Q: What does LAK on r2SCAN geometries give for a Zn atom (bonded to 4 O at 1.90 to 2.13 Å) in a-InGaZnO4 model prepared by cooling at 3 K/ps (pristine, quenched model 5) (remark: such values missed their lab check; a learned potential made the glass)?
A: The ⁶⁷Zn quadrupole coupling constant (C_Q) is -30.2 MHz.